Simulation summary

Compound  Symmetry  System  Theory  Remark  Result
HfO2  Pca21  C on O's site next to N on O's site, charge 0, spin 1/2, on the O site with 4 Hf at a mean 2.18 Å and the O site with 4 Hf at a mean 2.18 Å, about C1 symmetry, nucleus: Hf with 6 O at 2.07 to 2.22 Å and 1 C at 2.37 Å, 2.37 Å from the atom with the most spin  PBEsol on HSE06 geometries  the electron may be partly the host's own  net spin on the atom (in its Voronoi cell) 0.064 electrons
monoclinic zirconia  P2_1/c  substitutional Cl impurity at the O site next to the H interstitial (Cl_O–H_i), charge +1, spin 1/2, on the O site with 3 Zr at a mean 2.09 Å, about C1 symmetry, nucleus: Zr with 6 O at 2.11 to 2.27 Å and 1 Cl at 2.44 Å, with the most spin  DD-PBE0 on HSE06 geometries  this charge is never the stable one  net spin on the atom (in its Voronoi cell) 0.435 electrons
4H-silicon carbide  -  substitutional Ag impurity at the Si site (Ag_Si), 4H polytype, charge -2, spin 1/2, on the hexagonal site of Si, about C1 symmetry, nucleus: Ag with 4 C at 2.14 to 2.16 Å, part of the defect, 2.15 Å from the atom with the most spin  DFT-HSE06  -  net spin on the atom (in its Voronoi cell) 0.198 electrons; net s spin on the atom (in its PAW sphere) -0.003 electrons; net p spin on the atom (in its PAW sphere) 0.023 electrons; net d spin on the atom (in its PAW sphere) 0.130 electrons; net f spin on the atom (in its PAW sphere) 0.001 electrons
HfZrO4 (HZO)  Pc  substitutional C impurity at the O site next to a substitutional C impurity at the O site (C_O–C_O), polar orthorhombic phase, Hf and Zr in alternate (001) planes, charge +1, spin 1/2, on the O site with 2 Hf and 2 Zr at a mean 2.19 Å and the O site with 2 Hf and 2 Zr at a mean 2.19 Å, about C1 symmetry, nucleus: Zr with 5 O at 2.04 to 2.25 Å and 2 C at 2.24 to 2.27 Å, 2.24 Å from the atom with the most spin  r2SCAN on HSE06 geometries  this charge is never the stable one  net spin on the atom (in its Voronoi cell) 0.144 electrons
diamond cubic Si  Fd-3m  Pt on Si's site next to S on Si's site, charge 0, spin 1, about C3v symmetry, nucleus: Si with 4 Si at 2.36 Å, 3.8 Å from the atom with the most spin, mean of 6 alike  r2SCAN on HSE06 geometries  the ground state is unsure; sensitive to the k-mesh  net spin on the atom (in its Voronoi cell) 0.045 electrons